Compound; Space group; System; Method; Result
Sc2MnCuPb4; #38; -; GGA-PBEsol; "ρ 9.912 g/cm^3; mean distance to the closest neighbouring atom 2.827 Å; lattice constant a 8.488 Å; b-axis length 3.384 Å; c-axis lattice parameter 12.10 Å; mean distance d_avg of the 12 nearest atoms from the Pb site 3.195 Å"
AlGa4NP4; #160; -3% biaxial strain in the (0001) plane; GGA-PBEsol; "total energy per atom referenced to zero strain 22.60 meV/atom; average of the two in-plane principal stresses (tension taken as positive) -6.904 GPa"